Within r²SCAN+rVV10, a short-circuited metal-insulator-metal stack of Pt(110), tetragonal P42/nmc HfO₂(100) and Pt(110) (8 cation planes thick, clamped to the polar phase's lattice, pseudocubic indices, fourfold axis in the plane along the polar phase's long axis, fcc Pt strained to fit the film, abrupt single-domain model, at the narrower of its two interfaces) (remark: not checked against measurements; the electrode is strained by up to 6.2%; the film didn't stay uniform, so its phase and any polarization are only the starting ones; an electrode reconstructed; the film reconstructed here) is found to have a surface density of contacts between the film's O and the electrode's Pt of 7.6 per nm², a shortest contact distance between film O and electrode Pt atoms of 2.02 Å, an avg. contact length, film O to electrode Pt of 2.08 Å, a surface density of contacts between the film's Hf and the electrode's Pt of 20.4 per nm², a shortest contact distance between film Hf and electrode Pt atoms of 2.72 Å and an avg. contact length, film Hf to electrode Pt of 3.20 Å.